Calculated properties

| crystal | symmetry | case | theory | remark | result |
|---|---|---|---|---|---|
| SiAsS | P-1 | - | r2SCAN+rVV10 | - | density 3.22 g/cm³; energy above competing phases 67 meV/atom; cohesive energy 4.01 eV/atom |
| Sr2Y2CP2 | P4mm | - | r²SCAN | the magnetic order is undecided | largest atomic moment 0.05 μB; magnetisation 0.01 T; size of the spin polarisation at Fermi level 21 % |
| AlSbO3S | R-3, rhombohedral | - | r2SCAN+rVV10 | - | volume 18.0 Å³/atom |
| Ag3InGeO5 | P2/c | - | r²SCAN | - | volume 13.5 Å³/atom |
| ZrVZn | Pmma, orthorhombic | - | r²SCAN | - | volume 16.7 Å³/atom |
| PdSnF6 | R-3 | (01-12) surface | r²SCAN | - | surface energy 0.43 J/m2 |
| Ga3SbAs2 | Cc, monoclinic | - | r2SCAN+rVV10 | - | density 5.46 g/cm³; energy above competing phases 19 meV/atom; cohesive energy 3.35 eV/atom |
| Be8SiC5 | I-4m2, tetragonal | - | HSE06 | - | theoretical least direct gap 2.06 eV |
| Mn2ZnAs2 | Ibam, orthorhombic | - | HSE06 | - | theoretical least direct gap 1.80 eV |
| Sr5Ga3TiNb3O18 | P3, trigonal | - | r²SCAN | - | density 5.67 g/cm³; energy above competing phases 63 meV/atom; cohesive energy 5.98 eV/atom |
| Ti4Mn6AlGe | P-3m1, trigonal | - | r²SCAN | - | volume 14.3 Å³/atom |
| Ba2Hg6Sc3CrOs4O24 | R-3, rhombohedral | - | r2SCAN+rVV10 | - | formation energy -1.77 eV/atom |